{"formula": "D022 NbAl3", "sg": "I4/mmm", "case": "Ca substituting for Nb, 1 in 9", "xc": "SCAN+rVV10", "remark": "doubtful: it includes the strain energy of another functional's geometry", "substitution energy [eV]": 2.58}
{"formula": "La3FeAl3Si2", "sg": "No. 157", "case": "point defect Ge_Si, substituted fraction x = 1/6", "xc": "r2SCAN-L", "remark": "doubtful: it includes the strain energy of another functional's geometry", "substitution energy [eV]": -0.35}
{"formula": "Ca2CuGe2", "sg": "No. 12", "case": "point defect Hf_Ca (11-fold site), substituted fraction x = 1/12", "xc": "BEEF-vdW", "remark": "doubtful: it includes the strain energy of another functional's geometry", "substitution energy [eV]": 0.74}
{"formula": "1T-SnSe2", "sg": "P-3m1", "case": "Lu substituting for Sn, 1 in 9", "xc": "MACE-MPA-0+D3(BJ) (machine-learned potential)", "substitution energy [eV]": -2.67}
{"formula": "Pd20Te7", "sg": "R-3", "case": "Zn substituting for Pd (site 3 of 4), 1 in 20", "xc": "r2SCAN+SOC", "remark": "doubtful: it includes the strain energy of another functional's geometry", "substitution energy [eV]": 0.05}
{"formula": "TiIr2Al", "sg": "No. 139", "case": "point defect Ag_Ir, substituted fraction x = 1/16", "xc": "PET-OMat-S (machine-learned potential)", "substitution energy [eV]": 2.05}
{"formula": "Ta5WC6", "sg": "No. 12", "case": "point defect N_C (next to 4 Ta and 2 W), substituted fraction x = 1/18", "xc": "MACE-MPA-0 (machine-learned potential)", "substitution energy [eV]": -0.94}
{"formula": "tetragonal zircon bismuth orthovanadate", "case": "point defect S_O, substituted fraction x = 1/24", "xc": "r2SCAN", "substitution energy [eV]": 3.15}
{"formula": "tetragonal dizinc titanate", "case": "point defect Te_Zn (6-fold site), substituted fraction x = 1/8", "xc": "MACE-MPA-0 (machine-learned potential)", "substitution energy [eV]": 4.15}
{"formula": "Zr3Mo3N4", "sg": "No. 155", "case": "point defect W_Zr, substituted fraction x = 1/12", "xc": "OFR2", "remark": "doubtful: it includes the strain energy of another functional's geometry", "substitution energy [eV]": 2.46}
{"formula": "Ga6Te3SeS2", "sg": "Cm", "case": "Al substituting for Ga (site 4 of 6), 1 in 18", "xc": "PBEsol+D3(BJ)", "remark": "doubtful: it includes the strain energy of another functional's geometry", "substitution energy [eV]": 0.05}
{"formula": "AgInSeTe", "sg": "No. 160", "case": "point defect S_Te, substituted fraction x = 1/7", "xc": "MACE-MPA-0 (machine-learned potential)", "substitution energy [eV]": -0.28}
{"formula": "Rh3AuZn4", "sg": "No. 47", "case": "point defect Ni_Au, substituted fraction x = 1/4", "xc": "HSE06", "substitution energy [eV]": 0.25}
{"formula": "Pb3SnO6", "sg": "No. 148", "case": "point defect As_Sn, substituted fraction x = 1/4", "xc": "AM05", "remark": "doubtful: it includes the strain energy of another functional's geometry", "substitution energy [eV]": 1.31}
{"formula": "6H-SiC", "sg": "P63mc", "case": "Te substituting for Si (site 1 of 3), 1 in 24", "xc": "PET-OMat-S (machine-learned potential)", "substitution energy [eV]": 5.77}
{"formula": "ScZrRuIr", "sg": "No. 216", "case": "point defect Nb_Sc, substituted fraction x = 1/8", "xc": "BLYP", "remark": "doubtful: it includes the strain energy of another functional's geometry", "substitution energy [eV]": 1.87}
{"formula": "Tl2Sn2S3", "sg": "No. 15", "case": "point defect Ga_Sn, substituted fraction x = 1/8", "xc": "optB86b-vdW", "remark": "doubtful: it includes the strain energy of another functional's geometry", "substitution energy [eV]": 1.01}
{"formula": "In5Ga2Sb7", "sg": "No. 119", "case": "point defect S_Sb (site 3 of 4), substituted fraction x = 1/14", "xc": "LDA", "substitution energy [eV]": -0.33}
{"formula": "CaIrP", "sg": "No. 198", "case": "point defect Co_Ir, substituted fraction x = 1/8", "xc": "N12", "substitution energy [eV]": 0.39}
{"formula": "KAuSe", "sg": "No. 63", "case": "point defect Mg_Au, substituted fraction x = 1/8", "xc": "mBEEF", "remark": "doubtful: it includes the strain energy of another functional's geometry", "substitution energy [eV]": 0.44}
{"formula": "α-trizinc diphosphide", "sg": "No. 137", "case": "point defect W_Zn (site 1 of 3), substituted fraction x = 1/24", "xc": "PBEsol", "substitution energy [eV]": 2.05}
{"formula": "cubic zinc monoselenide", "case": "point defect Ru_Zn, substituted fraction x = 1/16", "xc": "PBEsol", "substitution energy [eV]": 3.62}
{"formula": "W2Mo2S7Te", "sg": "No. 6", "case": "point defect I_Te, substituted fraction x = 1/4", "xc": "HSE06+D3(BJ)", "remark": "doubtful: it includes the strain energy of another functional's geometry", "substitution energy [eV]": 1.13}
{"formula": "δ-Al3Ni2", "sg": "P-3m1", "case": "Fe substituting for Ni, 1 in 18", "xc": "PBEsol", "substitution energy [eV]": 1.03}
{"formula": "Ca2AsH", "sg": "Cmcm", "case": "Sc substituting for Ca (12-fold site), 1 in 16", "xc": "optB88-vdW", "remark": "doubtful: it includes the strain energy of another functional's geometry", "substitution energy [eV]": 0.62}
{"formula": "Mg2Hf2Pt3", "sg": "No. 166", "case": "point defect Ta_Hf, substituted fraction x = 1/8", "xc": "r2SCAN", "substitution energy [eV]": 1.58}
{"formula": "Tl4ZrS4", "sg": "No. 12", "case": "point defect O_S (2-fold site), substituted fraction x = 1/12", "xc": "r2SCAN", "remark": "doubtful: it includes the strain energy of another functional's geometry", "substitution energy [eV]": -1.82}
{"formula": "Bi2Te3-type indium sesquitelluride", "case": "point defect Se_In, substituted fraction x = 1/14", "xc": "BEEF-vdW", "remark": "doubtful: it includes the strain energy of another functional's geometry", "substitution energy [eV]": 1.01}
{"formula": "Pd2In3", "sg": "No. 164", "case": "point defect Nb_Pd, substituted fraction x = 1/12", "xc": "PET-OMAD-S (machine-learned potential)", "substitution energy [eV]": 2.47}
{"formula": "VNbO4", "sg": "No. 13", "case": "point defect S_O (next to 2 Nb and 1 V), substituted fraction x = 1/16", "xc": "r2SCAN", "substitution energy [eV]": 4.14}
{"formula": "Ti6IrBi", "sg": "Pm-3", "case": "Cu substituting for Ir, 1 in 4", "xc": "r2SCAN", "substitution energy [eV]": 2.07}
{"formula": "In5Ga3Se8", "sg": "No. 156", "case": "point defect Al_In (site 5 of 5), substituted fraction x = 1/15", "xc": "r2SCAN+D3(BJ)", "substitution energy [eV]": -0.44}